Relaxed structures from a DFT study of Ag on Zn's site next to Sn on Zn's site in ZnO (P63mc)

They can include metastable forms, forms that only their symmetry keeps from distorting, and reference structures, such as a clean host or a free molecule. Many lattices were held, and may come from another functional. Learned potentials proposed many of the starting structures, and made any amorphous part.

A supercell with the defect (1 Ag, 70 O, 1 Sn and 68 Zn atoms, charge +1), relaxed in r2SCAN:
140
Lattice="0 11.2078 -5.2115 8.0885 -8.4059 -5.2115 -8.0885 -8.4059 -5.2115" pbc="T T T"
O 0.009 -9.365 -13.647
O -0.008 -3.725 -13.618
Zn 0.007 -7.477 -13.126
Zn 1.626 -4.653 -13.054
Zn -1.622 -4.673 -13.014
Zn -3.213 -1.895 -13.042
Zn 0.003 -1.853 -12.994
Zn 3.23 -1.843 -12.99
O -0.007 -13.026 -11.057
O 0.024 -7.461 -11.143
O 3.233 -7.473 -11.092
O 1.627 -4.689 -11.091
O -3.204 -1.895 -11.07
O -1.577 0.927 -11.061
O 4.83 0.922 -11.055
O -1.622 -10.252 -11.045
O 1.613 -10.267 -11.042
O -3.236 -7.474 -11.048
O -1.607 -4.687 -11.049
O 0.018 -1.871 -11.021
O 3.226 -1.86 -11.02
O 1.616 0.923 -11.043
O -4.728 0.851 -10.942
Sn -6.435 1.894 -10.732
Zn -1.589 -6.563 -10.455
Zn 0.014 -3.756 -10.452
Zn -0.09 -14.833 -10.358
Zn -1.628 -12.108 -10.419
Zn 1.616 -12.119 -10.399
Zn 0.007 -9.309 -10.45
Zn 1.623 -6.55 -10.443
Zn -3.219 -3.762 -10.437
Zn 3.224 -3.736 -10.432
Zn -4.818 -1.064 -10.379
Zn -1.608 -0.938 -10.435
Zn 1.621 -0.924 -10.381
Zn 4.852 -0.936 -10.412
Zn -3.112 1.9 -10.382
Zn 0.026 1.884 -10.419
Zn 3.221 1.871 -10.428
Zn 6.381 1.899 -10.415
O -6.422 1.893 -8.643
O 0.006 -9.325 -8.473
O 3.18 -9.339 -8.451
O -1.611 -6.553 -8.48
O 1.615 -6.544 -8.478
O 0.001 -3.755 -8.473
O -6.466 -3.736 -8.457
O -3.226 -3.723 -8.471
O 3.224 -3.712 -8.454
O -1.634 -0.921 -8.462
O -1.649 4.611 -8.46
O 1.656 4.601 -8.461
O 4.864 4.659 -8.462
O -1.61 -12.144 -8.441
O 1.611 -12.148 -8.43
O -3.188 -9.335 -8.444
O -4.82 -6.494 -8.445
O 4.812 -6.479 -8.449
O 6.464 -3.717 -8.447
O -4.867 -0.953 -8.432
O 1.609 -0.929 -8.383
O 4.856 -0.934 -8.433
O 3.244 1.842 -8.446
O -3.232 1.866 -8.433
O 0.009 1.872 -8.445
O 6.461 1.88 -8.436
O -4.839 4.689 -8.412
Zn -1.624 -4.687 -7.861
Zn 1.626 -4.684 -7.853
Zn -0.041 -1.895 -7.884
Zn -4.714 -10.343 -7.831
Zn -1.57 -10.276 -7.824
Zn 1.594 -10.277 -7.813
Zn 4.807 -10.278 -7.826
Zn -3.221 -7.465 -7.826
Zn 0.006 -7.467 -7.829
Zn 3.234 -7.478 -7.836
Zn -4.836 -4.624 -7.816
Zn 4.841 -4.635 -7.821
Zn -6.476 -1.883 -7.791
Zn -3.234 -1.872 -7.82
Zn 3.25 -1.87 -7.821
Zn 6.472 -1.86 -7.803
Zn -4.832 0.911 -7.842
Zn -1.603 0.941 -7.825
Zn 4.861 0.931 -7.811
Zn 1.618 0.963 -7.816
Zn -3.243 3.722 -7.779
Zn 3.265 3.706 -7.825
Zn 0 3.754 -7.833
Zn -1.652 6.492 -7.825
Zn 1.648 6.471 -7.821
O -0.004 -7.469 -5.853
O 3.238 -7.478 -5.855
O -1.659 -4.692 -5.894
O 1.64 -4.687 -5.886
O -3.261 -1.866 -5.865
O -0.057 -1.902 -5.878
O -1.616 0.964 -5.864
O -3.256 -7.478 -5.846
O 6.481 -7.452 -5.83
O 4.858 -4.654 -5.837
O -4.855 -4.623 -5.845
O 3.218 -1.866 -5.794
O 1.611 0.931 -5.79
O -3.247 3.732 -5.818
O -0.001 3.746 -5.849
O 3.242 3.731 -5.849
O -1.639 6.521 -5.847
O 1.63 6.529 -5.846
O -6.478 -7.313 -5.717
O -0.046 9.311 -5.579
Zn 1.557 -0.961 -5.496
Zn -0.012 -3.804 -5.277
Zn -1.612 -6.532 -5.215
Zn 1.619 -6.541 -5.22
Zn 4.833 -6.527 -5.228
Zn -4.76 -6.43 -5.153
Zn 3.225 -3.764 -5.213
Zn -3.218 -3.71 -5.212
Zn -4.857 -0.927 -5.205
Zn -1.665 -0.904 -5.245
Zn 4.859 -0.922 -5.206
Zn -3.245 1.859 -5.206
Zn -0.026 1.891 -5.21
Zn 3.256 1.878 -5.209
Zn 1.624 4.65 -5.219
Zn -1.629 4.655 -5.21
Zn -0.016 7.374 -5.198
O 0.011 -4.103 -3.366
O -1.893 -0.747 -3.331
O 3.248 -3.756 -3.232
O -3.246 -3.741 -3.237
O -0.011 1.903 -3.228
Ag -0.107 -1.963 -2.894
Zn -1.653 1.001 -2.597
Zn 1.626 1.109 -2.611
Zn -0.008 3.781 -2.608
O 1.807 -0.812 -2.415
